When TiSi (Pnma) is measured, the formation enthalpy is -164.6 kJ/mol (298 K). With PBE, we obtain for FeB-type TiSi (Pnma) a formation energy of -0.8 eV/atom.

Calculations on ClF₃Si (R3m) with r2SCAN yield a formation energy of -2.9 eV/atom.

With r2SCAN+D4, we obtain for Cl₈H₂NSb (C2) a formation energy of -0.5 eV/atom.

Calculations on Fe₂LiO₈P₂ (Cm) with r2SCAN+U yield a formation energy of -2.3 eV/atom.